Computed values

When a 2D slab of HfSSe is calculated with DFT-HSE06 (remark: doubtful), the electron affinity is 4.8 eV. When ordered MoS1.25Se0.75 (Pm) (ordered Pm structure with 55% unlike-atom pairs) is calculated with DFT-HSE06, the calculated band gap is 1.2 eV.